RPBE//rev-vdW-DF2 gives the reaction HF* → F* + H* on Ru(0001) precovered with 9.8 F per nm² (1.02 nm² cell) (remark: the barrier may be too high, as the path starts above the reactants' lowest state; the layer rearranges into a higher form than its reference, and a lower one may exist) an Ea,rev (from separately adsorbed products) of 1.07 eV and an ETS relative to the gas-phase reactant of 1.40 eV.
optB88-vdW//rev-vdW-DF2 predicts that scission of surface-bound HCOOH into surface-bound HCO and OH on Mo(110) predosed with O to 10.7 atoms/nm² (slab area 1.12 × 10⁻¹⁴ cm² per cell) (remark: the same calculation in rev-vdW-DF2 missed its lab check on clean surfaces' barriers; the layer has a lower arrangement that the search missed; the barrier may be far too high, as the path may not begin at the reactant's lowest pose; counts from the reactant's rearranged layer; the top may be too high, as its layer is in a higher form than the reactant's) has an Ea,rev (from separately adsorbed products) of 2.25 eV and a difference in gas-referenced transition-state energy between the covered and clean surfaces (covered − clean) of 1.18 eV.
rev-vdW-DF2 predicts that the reaction Si3H8* + Cl* → SiH3SiH2SiH2* + HCl* on Si-terminated C54-TiSi2(111) precovered with 10.3 Cl per nm² (1.36 nm² cell) (remark: this method missed its lab check on clean surfaces' barriers; the surface itself rearranges; the layer rearranges into a lower form than its reference; an adsorbed state may be short-lived; the layer has a lower arrangement that the search missed; the barrier may be too high, as the path starts above the reactants' lowest state; may include a further rebuilding of the surface) has an Ea,rev (from separately adsorbed products) of 2.10 eV.
r²SCAN+rVV10//rev-vdW-DF2 gives the reaction H2* + Cl* → HCl* + H* on Al-terminated θ-CuAl2(001) precovered with 9.6 Cl per nm² (slab area 1.46 × 10⁻¹⁴ cm² per cell) (remark: the same calculation in rev-vdW-DF2 missed its lab check on clean surfaces' barriers; the surface itself rearranges; the layer has a lower arrangement that the search missed; the barrier may be too high, as the path starts above the reactants' lowest state; may include a further rebuilding of the surface) an Ea,rev (from separately adsorbed products) of 0.78 eV.
optB88-vdW//rev-vdW-DF2 predicts that the reaction SiH2I2* → SiHI2* + H* on Si-terminated CoSi2(111) precovered with 4.0 (Cp) per nm² (slab area 1.49 × 10⁻¹⁴ cm² per cell) (remark: the same calculation in rev-vdW-DF2 missed its lab check on clean surfaces' barriers; the layer rearranges into a higher form than its reference, and a lower one may exist) has an Ea,rev (from separately adsorbed products) of 0.56 eV.
RPBE//rev-vdW-DF2 predicts that N2H4* dissociation to NH2NH* + H* on NH/Ir(111) with 7.8 NH species/nm² (slab area 1.03 × 10⁻¹⁴ cm² per cell) (remark: the layer rearranges into a higher form than its reference, and a lower one may exist) has an Ea,rev (from separately adsorbed products) of 0.64 eV.
RPBE//rev-vdW-DF2 predicts that the reaction CO2* → CO* + O* on Rh(211) precovered with 15.0 O per nm² (1.07 nm² cell) (remark: an adsorbed state may be short-lived; the barrier may be too high, as the path starts above the reactants' lowest state; the layer rearranges into a higher form than its reference, and a lower one may exist; the search may have missed a lower arrangement of the layer) has an Ea,rev (from separately adsorbed products) of 0.63 eV.
r²SCAN+rVV10//rev-vdW-DF2 predicts that the reaction Al(CH3)* → Al* + CH3* on Al/Ni-terminated NiAl(110) precovered with 12.8 Al per nm² (0.94 nm² cell) (remark: the same calculation in rev-vdW-DF2 missed its lab check on clean surfaces' barriers; the surface itself rearranges) has an Ea,rev (from separately adsorbed products) of 0.28 eV.
rev-vdW-DF2 gives bond scission in NH2* giving NH* + H* on Si-terminated tetragonal MoSi2(112) after adsorption of an additional 16.9 Si atoms nm⁻² (slab area 1.24 × 10⁻¹⁴ cm² per cell) (remark: this method missed its lab check on clean surfaces' barriers; the surface itself rearranges; the layer rearranges into a lower form than its reference; the layer has a lower arrangement that the search missed) an Ea,rev (from separately adsorbed products) of 2.01 eV.
r²SCAN+rVV10//rev-vdW-DF2 gives the elementary step HCO* → CH* + O* on CoSi(100) (Co/Si termination, Si precoverage 13.7 nm⁻²) (slab area 1.17 × 10⁻¹⁴ cm² per cell) (remark: the same calculation in rev-vdW-DF2 missed its lab check on clean surfaces' barriers; the barrier may be far too high, as the path may not begin at the reactant's lowest pose; the slab's lower magnetic state isn't used) an Ea,rev (from separately adsorbed products) of 2.74 eV.
rev-vdW-DF2 gives the reaction Sc(cyclo[CCHCHCHCH])* → Sc* + cyclo[CCHCHCHCH]* on Al/Sc-terminated Al3Sc(111) precovered with 10.3 N per nm² (1.16 nm² cell) (remark: this method missed its lab check on clean surfaces' barriers; the surface itself rearranges; the barrier may be far too high, as the path may not begin at the reactant's lowest pose; the saddle has no imaginary mode on a rigid slab; the layer rearranges into a higher form than its reference, and a lower one may exist; may include a further rebuilding of the surface) an Ea,rev (from separately adsorbed products) of 1.40 eV.